DFT results

## Mg2Pd4Sc3 (10-10) surface (P-3m1, trigonal), 7.9 Å slab
HISS results
remark: doubtful: it includes the strain energy of another functional's geometry
specific surface energy: 1.32 J/m^2

## Zr3Au (P4/mmm)
r²SCAN+SOC results
density of electronic states g(E) within roughly 0.2 eV on either side of the Fermi level: 0.740 states/eV per atom

## Ge4Mo3Si4Ta (Pm, monoclinic), neutral Si vacancy (next to 3 Ge, 3 Mo, 2 Si and 2 Ta), calculated in a cell of 24 atoms
TM results
density of electronic states g(E) within roughly 0.4 eV on either side of the Fermi level: 0.418 states/eV per atom

## Ag7Sn (Fm-3m, cubic), Pb on the Sn site, 1 in every 4 substituted
optB86b-vdW results
remark: doubtful: it includes the strain energy of another functional's geometry
ΔE_sub: 0.58 eV

## CaZnSi2N4 (I-4)
PBEsol results
ε(0): 12.2

## Ca2Cu4Ge4Y (C2/m, monoclinic), La on the Ca site, 1 in every 6 substituted
HSE06 results
ΔE_sub: -1.00 eV

## Cl6Mg2Mn, O on the Cl site (next to 1 Mg and 2 Mn) in a sheet, 1 in every 18 substituted
r²SCAN+rVV10 results
ΔE_sub: 0.45 eV

## CaYPt4In2 (P-6m2)
r2SCAN results
mean atomic volume: 20.3 Å^3/atom

## PtSbSe (Pmn21)
OFR2 results
density of electronic states g(E) within roughly 0.2 eV on either side of the Fermi level: 0.504 states/eV per atom

## Bi2Pb2Po2S3 (P-3m1, trigonal), neutral Pb-on-S antisite defect (next to 3 Bi and 3 Pb), pure-element reservoirs, 36-atom supercell
HSE06 results
remark: doubtful: it includes the strain energy of another functional's geometry
formation enthalpy: 2.96 eV

## HfS6VZr (R3, rhombohedral)
r²SCAN+D3(BJ) results
density of electronic states g(E) within roughly 0.4 eV on either side of the Fermi level: 0.346 states/eV per atom
spin polarization P close to the Fermi level: 84.51 %
maximum site-projected spin moment: 1.179 μ_B

## SeSi (Cmc21, orthorhombic)
r²SCAN+rVV10 results
computed band gap: 0.62 eV

## Au3In3PdSn3 (P3m1, trigonal), neutral Au-on-In antisite defect (next to 4 Au, 3 In and 3 Sn), pure-element reservoirs, 30-atom supercell
PET-MAD-S 1.6 (machine-learned potential) results
formation enthalpy: 0.59 eV

## NiRhRu4 (P3m1, trigonal)
PBEsol results
elastic constant C33: 568.7 GPa
elastic constant C44: 130.1 GPa
polycrystalline Poisson's ratio ν (Hill average): 0.281
polycrystalline longitudinal sound velocity: 6.611 km/s
isotropic aggregate VS: 3.646 km/s
Debye temperature derived from elastic moduli: 515.0 K

## BMo (C2/c, monoclinic), Au on the Mo site, 1 in every 14 substituted
PBEsol results
density of electronic states g(E) within roughly 0.4 eV on either side of the Fermi level: 0.429 states/eV per atom

## Sr2Ag3InGa4 (P-4m2), neutral Sr vacancy, 30-atom cell
PBEsol results
density of electronic states g(E) within roughly 0.4 eV on either side of the Fermi level: 0.481 states/eV per atom

## Hf3Pd3Zn2 (P63/mcm, hexagonal), Cu on the Zn site, 1 in every 8 substituted
HSE06 results
ΔE_sub: 0.54 eV

## Ga2In3P5 (C2, monoclinic), As on the P site (site 1 of 3), 1 in every 15 substituted
PBEsol results
ΔE_sub: 0.12 eV

## Ir3B2 (Fdd2), neutral Ir vacancy (site 2 of 2), 30-atom cell
r2SCAN results
mean radial shift ⟨Δr⟩ of the defect's first neighbours (negative if inward): -0.064 Å
largest displacement magnitude among host-lattice atoms: 0.141 Å

## In4La3Mg2 (C2/m, monoclinic)
PBEsol results
Debye temperature derived from elastic moduli: 254.5 K

## YAl (Pm-3m), neutral Al vacancy, 32-atom cell
PBEsol results
density of electronic states g(E) within roughly 0.4 eV on either side of the Fermi level: 0.492 states/eV per atom

## BGe3V5 (P63/mcm, hexagonal), Ti on the vanadium site (8-fold site), 1 in every 20 substituted
PBEsol results
density of electronic states g(E) within roughly 0.4 eV on either side of the Fermi level: 0.700 states/eV per atom

## ZrTa2Nb3 (P4/mmm)
PET-OMAD-S (machine-learned potential) results
mean atomic volume: 18.2 Å^3/atom

## La4AsTe7 (P-4m2)
HSE06 results
remark: doubtful
density of electronic states g(E) within roughly 0.4 eV on either side of the Fermi level: 0.170 states/eV per atom

## Sr2ScZrO6 (P21/c)
MACE-MPA-0 (machine-learned potential) results
VRH shear modulus G: 46.76 GPa
Hill-averaged Young's modulus: 124.3 GPa
polycrystalline Poisson's ratio ν (Hill average): 0.330
polycrystalline longitudinal sound velocity: 6.223 km/s
isotropic aggregate VS: 3.138 km/s
Debye temperature derived from elastic moduli: 432.1 K

## Cd4SSe2Te (1 0 0) surface (I-42m, tetragonal), 9.2 Å slab
HISS results
remark: doubtful: the cell's symmetry or starting geometry may have kept it from a lower structure
VBM depth below vacuum: 5.07 eV

## Cs2Pd3S4 (1 1 0) surface (Fmmm, orthorhombic), 8.1 Å slab
HISS results
remark: doubtful: the run may have ended in a false, metastable or unconverged electronic or spin state
vacuum work function: 4.62 eV

## CGaV2 (P63/mmc, hexagonal), Hf on the Ga site, 1 in every 8 substituted
SG4 results
density of electronic states g(E) within roughly 0.4 eV on either side of the Fermi level: 0.602 states/eV per atom

## Au5Ta (C2/m, monoclinic)
PBEsol results
lowest ω_opt(Γ) (< 0 if imaginary): 41.57 cm-1

## Ba2MgO6Sb (Fm-3m, cubic), neutral Sb interstitial, pure-element reservoirs, 30-atom supercell
MACE-MPA-0 (machine-learned potential) results
formation enthalpy: 0.36 eV

## B4Mn3 (C2/m, monoclinic)
PBEsol results
magnetic moment: 0.66 μ_B/atom

## Zr2IrPtSi2 (Pmn21)
SCAN+rVV10 results
remark: doubtful: it includes the strain energy of another functional's geometry
formation enthalpy: -1.32 eV per atom